1. O adatom on Rh(111) already carrying 11.9 F atoms/nm², surface cell area 1.01 nm²: r2SCAN+rVV10//rev-vdW-DF2 (remark: the same calculation in rev-vdW-DF2 missed its lab check on clean surfaces; the slab's lower magnetic state isn't used) formation energy (against H2O(g) and H2(g)) 1.22 eV, change in adsorption energy from the clean surface (positive if weaker) 1.05 eV